| formula | space group | case | theory | avg. distance from Ba to its 12 NNs [Å] | avg. distance from Sr to its 12 NNs [Å] |
|---|---|---|---|---|---|
| BaSrZrTiO6 | Pm | 1 + 1 superlattice | r2SCAN | 2.920 | 2.864 |